[r2SCAN] V_O in a-InGaZnO4 (cooling rate 270 K/ps), 168-atom sample no. 8 (remark: a learned potential made the glass; not checked against measurements; corrected for the glass's own relaxation): migration energy for long-range transport measured from the global-minimum site, charge state +2 = 1.30 eV